HfTi2Au2NiAl3 [No. 38] | AM05 | heat of formation -0.5 eV per atom
Y3InN [No. 221] | DFT (LDA) | heat of formation -1.3 eV per atom
SnZnTe2 [No. 160] | hybrid DFT (HSE06) (remark: doubtful: it includes the strain energy of another functional's geometry) | heat of formation -0.3 eV per atom
BaAg2Br8 [No. 97] | SevenNet-l3i5 (machine-learned potential) | heat of formation -0.7 eV per atom
BaSrGe4As4 [No. 10] | rVV10 | heat of formation -0.4 eV per atom
Ta3Nb3CN2 [No. 156] | DFT (r2SCAN) | heat of formation -0.8 eV per atom
TiW3B4 [Pmm2] | GAM | heat of formation -0.8 eV per atom
matlockite-type BiOI | rev-vdW-DF2 | heat of formation -1.2 eV per atom
NbNiRhAl3 [No. 139] | PET-OMat-S (machine-learned potential) | heat of formation -0.7 eV per atom
In3Al3N2As4 [No. 156] | hybrid DFT (HSE06) | heat of formation -0.3 eV per atom
InAlGaP2Sb [No. 8] | PET-OMat-S (machine-learned potential) | heat of formation -0.2 eV per atom
BaLa [No. 65] | WC | heat of formation 0.2 eV per atom
VNb2Pt [No. 131] | rSCAN (remark: doubtful: it includes the strain energy of another functional's geometry) | heat of formation -0.4 eV per atom
K2HfRuO6 [No. 225] | SCAN (remark: doubtful: it includes the strain energy of another functional's geometry) | heat of formation -2.2 eV per atom
ZrMoSe3Te [No. 156] | TM (remark: doubtful: it includes the strain energy of another functional's geometry) | heat of formation -0.8 eV per atom
TaNb2Ru2N5 [No. 156] | optB88-vdW | heat of formation -0.5 eV per atom
Au3TaSe4 [No. 215] | SCAN | heat of formation -0.4 eV per atom
InGaOSe2 [Cc] | DFT (r2SCAN) (remark: doubtful: it relaxed to a cell whose proportions differ from the given one's by over 8%) | heat of formation -0.9 eV per atom
TaAgCo4 [No. 216] | hybrid DFT (HSE06) (remark: doubtful) | heat of formation 0.0 eV per atom
BaCu3In [No. 107] | r2SCAN+SOC | heat of formation 0.0 eV per atom
Sr4Zn [No. 139] | AM05 | heat of formation 0.0 eV per atom
HgGaAlTe3Se [No. 1] | DFT (r2SCAN) | heat of formation -0.5 eV per atom
MgZrIrCo [No. 216] | hybrid DFT (HSE06) | heat of formation -0.5 eV per atom
SnGeSi4 [P3m1] | PET-OMAD-S (machine-learned potential) | heat of formation 0.1 eV per atom
MgWO4 [I41/a] | DFT-PBEsol | heat of formation -2.4 eV per atom; vs experimental value: MgWO4 (P2/c): formation enthalpy -2.647 eV/atom (298 K)
Cs2ZrBr3Cl3 [No. 1] | DFT (r2SCAN) | heat of formation -2.2 eV per atom
Sn5Se4Te [No. 71] | SCAN+rVV10 (remark: doubtful: it includes the strain energy of another functional's geometry) | heat of formation -0.3 eV per atom
Ir4Sb3AsTe4 [No. 8] | DFT (r2SCAN) | heat of formation -0.5 eV per atom
Ag4S3O3 [P1] | hybrid DFT (HSE06) (remark: doubtful: it includes the strain energy of another functional's geometry) | heat of formation 0.4 eV per atom
Ni6SiSb [No. 123] | hybrid DFT (HSE06) | heat of formation -0.3 eV per atom
SrPb2Se3 [No. 164] | PET-MAD-S 1.6 (machine-learned potential) | heat of formation -1.2 eV per atom
PtPdAgMg [No. 47] | vdW-DF2 | heat of formation -0.5 eV per atom